Calculated properties

* Pt3Pb7 in Im-3m: r2SCAN energy of formation -0.16 eV per atom